crystal  symmetry  case  method  softest optical mode frequency at q = 0 (negative if unstable) [1/cm]
La5Pb3  P63/mcm  -  PET-MAD-S 1.6 (machine-learned potential)  26.55
ordered Sc0.25In0.75N  No. 221  under biaxial strain of -3% in the (001) plane  MACE-MPA-0+D3(BJ) (machine-learned potential)  10.41